First-principles data

compound; symmetry; system; method; remark; net spin on the atom (in its Voronoi cell) [electrons]
Si (silicon); -; C_Si–v_Si center, charge +1, spin 1/2, about C3v symmetry, nucleus: Si with 3 Si at 2.34 to 2.37 Å, 4.34 Å from the atom with the most spin, mean of 3 alike; PBEsol on HSE06 geometries; sensitive to the k-mesh; 0.014
4H-SiC; P63mc; vacancy of C next to a vacancy of Si, 4H polytype, charge -3, spin 1/2, on the hexagonal site of C and the quasi-cubic site of Si, about Cs symmetry, nucleus: Si with 4 C at 1.88 Å, 3.06 Å from the atom with the most spin, mean of 2 alike; r²SCAN on HSE06 geometries; -; 0.018